According to PBEsol ΔSCF on r²SCAN+rVV10 geometries, a Cl atom (bonded to Al; accepting 2 H bonds from O) of intact adsorbed AlMe2Cl on a-Si2N2O whose surface holds 1.7 NH2, 3.4 OH and 3.4 NH per nm² (surface coverage 0.85 nm⁻²) (remark: its lab check passed, but had no case like this; one small patch, and a learned potential made the glass; the surface is metastable, as it has a lower form) has a Cl 2p3/2 binding energy (referenced to the vacuum level of the adsorbate-free surface, calibrated to one measured line) of 203.96 eV. According to r²SCAN ΔSCF on r²SCAN+rVV10 geometries, a Cl atom (bonded to 2 Ga of the surface) of reacted SiHCl3 (split into Cl2HSi (on Ga and O) and Cl (on Ga)) on pristine β-Ga2O3(010) (surface coverage 0.73 nm⁻²) (remark: its lab check passed, but had no case like this; the surface is metastable, as it has a lower form; other products may be lower) has a Cl 2p3/2 binding energy (referenced to the vacuum level of the adsorbate-free surface, calibrated to one measured line) of 205.47 eV. At the HSE06 ΔSCF on r²SCAN+rVV10 geometries level, a Cl atom (bonded to Si, and to Ti of the surface; accepting an H bond from O; one of 2 alike) of intact adsorbed Si(nPr)Cl3 on hydroxylated anatase TiO2(001) surface (4.7 terminal OH/nm²) (surface coverage 0.78 nm⁻²) (remark: its lab check passed, but had no case like this; the real surface's full reconstruction is left out) shows a Cl 2p3/2 binding energy (referenced to the vacuum level of the adsorbate-free surface, calibrated to one measured line) of 204.51 eV. According to PBEsol ΔSCF on r²SCAN+rVV10 geometries, a Cl atom (in Cl3Mo; bonded to Mo) of the adsorbed product of the step MoCl4* → MoCl3* + Cl* (earlier: MoCl5 dissociates at its bond to Cl) on clean Ir(111) surface (surface coverage 0.98 nm⁻²) (remark: its lab check passed, but had no case like this; the product may have lower forms; a charge-transfer final state, so the main line may lie higher) has a Cl 2p3/2 BE (vs. EF, one-point calibration to experiment) of 197.52 eV. At the HSE06 ΔSCF on r²SCAN+rVV10 geometries level, a Cl atom (in Cl3Ti; bonded to Ti) of the adsorbed product of the step TiCl3* → TiCl2* + Cl* (earlier: TiCl4 dissociates at its bond to Cl) on bare monoclinic HfO2(-111) (coverage 0.76 per nm²) (remark: its lab check passed, but had no case like this; the product may have lower forms) shows a Cl 2p3/2 binding energy (referenced to the vacuum level of the adsorbate-free surface, calibrated to one measured line) of 204.08 eV. According to PBEsol ΔSCF on r²SCAN+rVV10 geometries, a Cl atom (bonded to Ta; Cl-Ta 2.30 Å) of intact adsorbed TaCl5 on pristine β-Si3N4(0001) (surface coverage 0.67 nm⁻²) (remark: its lab check passed, but had no case like this; the surface is metastable, as it has a lower form; partly dissociated, with a bond stretched by over 18%; less sure, as electrons probably drifted into a level that the hole pulls down) has a Cl 2p3/2 binding energy (referenced to the vacuum level of the adsorbate-free surface, calibrated to one measured line) of 205.06 eV. At the r²SCAN ΔSCF on r²SCAN+rVV10 geometries level, a Cl atom (bonded to 3 Pd of the surface; one of 2 alike) of reacted Cl2 (split into 2 × Cl (on Pd)) on clean Pd(111) surface (surface coverage 0.95 nm⁻²) (remark: other products may be lower) shows a Cl 2p3/2 BE (vs. EF, one-point calibration to experiment) of 198.01 eV. According to HSE06 ΔSCF on r²SCAN+rVV10 geometries, a Cl atom (bonded to Si of the surface) of reacted SiMe3Cl (split into C3H9Si (on Si) and Cl (on Si)) on unpassivated Si(111) surface in the 2×2 adatom–rest-atom structure (surface coverage 0.65 nm⁻²) (remark: its lab check passed, but had no case like this; the real surface's full reconstruction is left out; other products may be lower) has a Cl 2p3/2 binding energy (referenced to the vacuum level of the adsorbate-free surface, calibrated to one measured line) of 203.72 eV. According to HSE06 ΔSCF on r²SCAN+rVV10 geometries, a Cl atom (in Cl2HSi; bonded to Si) of reacted SiHCl3 (split into Cl2HSi (on Ga and N) and Cl (on Ga)) on bare, unpassivated (10-10) GaN (surface coverage 1.01 nm⁻²) (remark: its lab check passed, but had no case like this; other products may be lower) has a Cl 2p3/2 binding energy (referenced to the vacuum level of the adsorbate-free surface, calibrated to one measured line) of 204.83 eV. At the r²SCAN ΔSCF on r²SCAN+rVV10 geometries level, a Cl atom (bonded to Zr of the surface) of intact adsorbed Si2Cl6 on monoclinic ZrO2(-111) hydroxylated to 4.5 bridged OH groups/nm² (surface coverage 0.75 nm⁻²) (remark: its lab check passed, but had no case like this; partly dissociated, with a bond stretched by over 18%; a bond of the surface opens) shows a Cl 2p3/2 binding energy (referenced to the vacuum level of the adsorbate-free surface, calibrated to one measured line) of 203.15 eV. At the RPBE ΔSCF on r²SCAN+rVV10 geometries level, a Cl atom (bonded to Si of the surface) of reacted WOCl4 (split into Cl2OW (on Co and Si), Cl (on Si) and Cl (on Co and Si)) on CoSi2(111) without adsorbates, its outer trilayer consisting of one Co plane between two Si planes (surface coverage 0.91 nm⁻²) (remark: its lab check passed, but had no case like this; other products may be lower) shows a Cl 2p3/2 BE (vs. EF, one-point calibration to experiment) of 199.07 eV. At the HSE06 ΔSCF on r²SCAN+rVV10 geometries level, a surface Cl atom (bonded to Ge, and to Mg of the adsorbate; 0.2 Å below the adsorbate-free surface's top heavy atom) beside reacted MgCp2 (turned into C10H10ClMg (with Cl from the slab, on Cl and Si)) on Si0.5Ge0.5(100)-(2×1), with one Cl on each dimer atom (coverage 0.82 per nm²) (remark: its lab check passed, but had no case like this; one random arrangement of the alloy; other products may be lower) shows a Cl 2p3/2 binding energy (referenced to the vacuum level of the adsorbate-free surface, calibrated to one measured line) of 204.73 eV. At the r²SCAN ΔSCF on r²SCAN+rVV10 geometries level, a Cl atom (bonded to Ti of the surface; one of 2 alike) of reacted SiCl2 (split into Si (on Si and Ti) and 2 × Cl (on Ti)) on TiSi2(001) (Strukturbericht C54, clean surface) (surface coverage 0.64 nm⁻²) (remark: its lab check passed, but had no case like this; the thin slab distorts; the surface is metastable, as it has a lower form; other products may be lower) shows a Cl 2p3/2 BE (vs. EF, one-point calibration to experiment) of 197.96 eV. At the RPBE ΔSCF on r²SCAN+rVV10 geometries level, a Cl atom (bonded to W, and to Ni of the surface) of intact adsorbed WCl6 on bare, unpassivated (110) NiAl (surface coverage 1.08 nm⁻²) (remark: its lab check passed, but had no case like this; partly dissociated, with a bond stretched by over 18%; may be in another magnetic state; at best metastable, as a reacted form is lower) shows a Cl 2p3/2 BE (vs. EF, one-point calibration to experiment) of 198.91 eV. At the r²SCAN ΔSCF on r²SCAN+rVV10 geometries level, a Cl atom (in ClF, which has no bond to the surface; bonded to F) of reacted ClF3 (split into ClF (with no bond to the surface) and 2 × F (on Si)) on hydrogen-terminated 4H-SiC(0001) with a single Si–H bond on every outermost Si atom (surface coverage 1.02 nm⁻²) (remark: other products may be lower; less sure, as electrons probably drifted into a level that the hole pulls down; a charge-transfer final state, so the main line may lie higher) shows a Cl 2p3/2 binding energy (referenced to the vacuum level of the adsorbate-free surface, calibrated to one measured line) of 204.93 eV.